compound, case, method, remark, result
a-Si3N4 with 4.3 NH2/nm² and 4.3 NH/nm², "reaction [C2H3O2]* + Ru(EtCp)2 → EtCp* + [C2H3O2]Ru(EtCp) (Ru(EtCp)2 = bis(ethylcyclopentadienyl)ruthenium) at a full inhibitor layer of acetic acid (bound by AcOH + NH2* → C2H3O2* + NH3; 4.3 per nm²), less one molecule per cell,, 1.16 nm² supercell, gas pressure 10 Pa", transition-state theory on r²SCAN+rVV10, "not checked against measurements; from a constrained structure, not a true saddle; its edge-sharing tetrahedra may be unusually reactive; one patch of a glass that a learned potential made; the slab has a lower form; with estimated vibrations", "log10 of the frequency factor for reaction of the adsorbed molecule in s⁻¹ at 250 °C 12.9; log10 k_fwd (k_fwd in s⁻¹, adsorbed reactant) at 250 °C -37.8"
bare Cu(111), "reaction [C2H3O2]* + HfCp(NMe2)3 → NMe2* + [C2H3O2]Hf(C5H5)(NMe2)2* (HfCp(NMe2)3 = (cyclopentadienyl)tris(dimethylamido)hafnium) at a full inhibitor layer of acetic acid (bound by AcOH → C2H3O2* + ½ H2; 6.7 per nm²), 1.48 nm² cell, gas at 10 Pa", transition-state theory on r²SCAN+rVV10, "not checked against measurements; a surface atom is drawn up, over an unknown barrier; from a constrained structure, not a true saddle; with estimated vibrations", "log10 of the frequency factor for reaction of the adsorbed molecule in s⁻¹ at 250 °C 12.7; log10 k_fwd (k_fwd in s⁻¹, adsorbed reactant) at 250 °C -12.4"
a-MoO3 surface (4.1 OH nm⁻²) representing the native oxide of molybdenum, "reaction Ru(EtCp)2 → C14H17Ru* + H* (by C-H scission; Ru(EtCp)2 = bis(ethylcyclopentadienyl)ruthenium), 1.46 nm² supercell, gas pressure 10 Pa", transition-state theory on r²SCAN+rVV10, this method missed its lab check on sticking probabilities; a lower path may exist; an electron probably moves on adsorption; its electronic state is in doubt; one patch of a glass that a learned potential made; the adsorbed molecule is an ion; with estimated vibrations, "log10 of the frequency factor for reaction of the adsorbed molecule in s⁻¹ at 250 °C 12.0; log10 k_fwd (k_fwd in s⁻¹, adsorbed reactant) at 250 °C -2.5"
bare (110) face of molybdenum, "reaction Hf(NMe2)4 → Hf(NMe2)3* + NMe2* (Hf(NMe2)4 = tetrakis(dimethylamido)hafnium) at a full inhibitor layer of butylphosphonic acid (bound by BuPO3H2 → PC4H10O3* + ½ H2; 5.9 per nm²), 1.54 nm² supercell, gas pressure 10 Pa", transition-state theory on r²SCAN+rVV10, "not checked against measurements; a structure isn't fully relaxed; a surface atom is drawn up, over an unknown barrier; an inhibitor lifts off the surface, over an unknown barrier; from a constrained structure, not a true saddle; includes a rearrangement of the surface; its electronic state is in doubt; the inhibitors move aside, over an unknown barrier; the top may be a constrained point on the way into the layer; with estimated vibrations", "log10 of the frequency factor for reaction of the adsorbed molecule in s⁻¹ at 250 °C 9.1; log10 k_fwd (k_fwd in s⁻¹, adsorbed reactant) at 250 °C -53.6"
OH-terminated amorphous SiO2 (4.1 OH nm⁻²), "reaction O-[C3H9Si]* + InCp → O-In* + [C3H9Si]C5H5 (InCp = (cyclopentadienyl)indium) at a full inhibitor layer of (dimethylamino)trimethylsilane (bound by SiMe3(NMe2) + H* → SiC3H9* + C2H7N; 2.8 per nm²), less one molecule per cell,, 1.45 nm² supercell, gas pressure 10 Pa", transition-state theory on r²SCAN+rVV10, not checked against measurements; one patch of a glass that a learned potential made; the slab has a lower form; with estimated vibrations, "log10 of the frequency factor for reaction of the adsorbed molecule in s⁻¹ at 250 °C 12.8; log10 k_fwd (k_fwd in s⁻¹, adsorbed reactant) at 250 °C -11.8"
bare (110) face of tungsten, "reaction HfCp(NMe2)3 → Hf(C5H5)(NMe2)2* + NMe2* (HfCp(NMe2)3 = (cyclopentadienyl)tris(dimethylamido)hafnium) at a full inhibitor layer of HCOOH (bound by HCOOH → CHO2* + ½ H2; 7.4 per nm²), less one molecule per cell,, 1.48 nm² supercell, gas pressure 10 Pa", transition-state theory on r²SCAN+rVV10, "not checked against measurements; from a constrained structure, not a true saddle; the inhibitors move aside, over an unknown barrier; with estimated vibrations", "log10 of the frequency factor for reaction of the adsorbed molecule in s⁻¹ at 250 °C 8.2; log10 k_fwd (k_fwd in s⁻¹, adsorbed reactant) at 250 °C -26.6"
bare (100) face of TiN, "reaction benzotriazole → C6H4N3* + H* (by N-H scission, with the H going to the surface's N), 1.16 nm² supercell, gas pressure 10 Pa", transition-state theory on r²SCAN+rVV10, this method missed its lab check on sticking probabilities; with estimated vibrations, "log10 of the frequency factor for reaction of the adsorbed molecule in s⁻¹ at 250 °C 13.2; log10 k_fwd (k_fwd in s⁻¹, adsorbed reactant) at 250 °C 8.5"
bare (0001) face of ruthenium, "reaction Ru(PhEt)(Et-chd) → Ru(PhEt)* + Et-chd* (Ru(PhEt)(Et-chd) = (1-ethyl-1,4-cyclohexadiene)(ethylbenzene)ruthenium) at a full inhibitor layer of butylphosphonic acid (bound by BuPO3H2 → PC4H10O3* + ½ H2; 5.7 per nm²), 1.57 nm² supercell, gas pressure 10 Pa", transition-state theory on r²SCAN+rVV10, "not checked against measurements; a surface atom is drawn up, over an unknown barrier; crowded by its periodic images; from a constrained structure, not a true saddle; its electronic state is in doubt; the reference layer relaxed to a lower form; with estimated vibrations", "log10 of the frequency factor for reaction of the adsorbed molecule in s⁻¹ at 250 °C 15.0; log10 k_fwd (k_fwd in s⁻¹, adsorbed reactant) at 250 °C -56.6"
OH-terminated amorphous HfO2 (6.7 OH nm⁻²), "reaction O-H* + Mo(C6H6)2 → O-Mo(C6H6)(C6H6·H)*, 1.19 nm² supercell, gas pressure 10 Pa", transition-state theory on r²SCAN+rVV10, this method missed its lab check on sticking probabilities; a lower path may exist; one patch of a glass that a learned potential made; with estimated vibrations, "log10 of the frequency factor for reaction of the adsorbed molecule in s⁻¹ at 250 °C 12.7; log10 k_fwd (k_fwd in s⁻¹, adsorbed reactant) at 250 °C -2.9"
"monoclinic ZrO2(-111), hydroxylated (4.5 bridging OH per nm²)", "reaction [C5H7O2]* + Ru(tmm)(CO)3 → [C5H7O2]Ru(tmm)(CO)2* + CO (Ru(tmm)(CO)3 = tricarbonyl(trimethylenemethane)ruthenium) at a full inhibitor layer of acetylacetone (enol) (bound by Hacac + OH* → C5H7O2* + H2O; 3.0 per nm²), 1.33 nm² supercell, gas pressure 10 Pa", transition-state theory on r²SCAN+rVV10, "not checked against measurements; from a constrained structure, not a true saddle; with estimated vibrations", "log10 of the frequency factor for reaction of the adsorbed molecule in s⁻¹ at 250 °C 13.2; log10 k_fwd (k_fwd in s⁻¹, adsorbed reactant) at 250 °C -34.7"
"AlN(0001), with NH2 on three in four of the top Al atoms and NH3 on the rest", "reaction Ru(acac)2(CO)2 → Ru(acac)2(CO)* + CO (Ru(acac)2(CO)2 = bis(acetylacetonato)dicarbonylruthenium), 1.00 nm² cell, gas at 10 Pa", transition-state theory on r²SCAN+rVV10, this method missed its lab check on sticking probabilities; crowded by its periodic images; the polar slab has an unscreened field; with estimated vibrations, "log10 of the frequency factor for reaction of the adsorbed molecule in s⁻¹ at 250 °C 11.1; log10 k_fwd (k_fwd in s⁻¹, adsorbed reactant) at 250 °C -9.7"
amorphous Ta2O5 with 4.7 OH per nm², "reaction SiMe3(NMe2) → SiMe3* + NMe2* (SiMe3(NMe2) = (dimethylamino)trimethylsilane), 1.27 nm² cell, gas at 10 Pa", transition-state theory on r²SCAN+rVV10, this method missed its lab check on sticking probabilities; one patch of a glass that a learned potential made; the slab has a lower form; with estimated vibrations, "log10 of the frequency factor for reaction of the adsorbed molecule in s⁻¹ at 250 °C 14.7; log10 k_fwd (k_fwd in s⁻¹, adsorbed reactant) at 250 °C 6.1"
amorphous TiO2 with 4.1 OH per nm², "reaction O-H* + MoCl5 → O-MoCl4* + HCl at a full inhibitor layer of aniline (bound by aniline + OH* → C6H6N* + H2O; 2.7 per nm²), 1.46 nm² cell, gas at 10 Pa", transition-state theory on r²SCAN+rVV10, "not checked against measurements; from a constrained structure, not a true saddle; its electronic state is in doubt; one patch of a glass that a learned potential made; the products lie above the transition state; with estimated vibrations", "log10 of the frequency factor for reaction of the adsorbed molecule in s⁻¹ at 400 °C 13.2; log10 k_fwd (k_fwd in s⁻¹, adsorbed reactant) at 400 °C 5.1"
"amorphous WO3 with an OH density of 4.1 nm⁻², as a model of native W oxide", "reaction aniline → NHPh* + H* (by N-H scission), 1.46 nm² supercell, gas pressure 10 Pa", transition-state theory on r²SCAN+rVV10, this method missed its lab check on sticking probabilities; one patch of a glass that a learned potential made; with estimated vibrations, "log10 of the frequency factor for reaction of the adsorbed molecule in s⁻¹ at 250 °C 12.9; log10 k_fwd (k_fwd in s⁻¹, adsorbed reactant) at 250 °C -3.5"
OH-terminated amorphous Al2O3 (7.2 OH nm⁻²), "reaction O-[C3H9Si]* + WCl5 → O-WCl4* + [C3H9Si]Cl at a full inhibitor layer of (dimethylamino)trimethylsilane (bound by SiMe3(NMe2) + H* → SiC3H9* + C2H7N; 2.7 per nm²), less one molecule per cell,, 1.11 nm² supercell, gas pressure 10 Pa", transition-state theory on r²SCAN+rVV10, not checked against measurements; one patch of a glass that a learned potential made; the slab has a lower form; with estimated vibrations, "log10 of the frequency factor for reaction of the adsorbed molecule in s⁻¹ at 400 °C 13.2; log10 k_fwd (k_fwd in s⁻¹, adsorbed reactant) at 400 °C 0.7"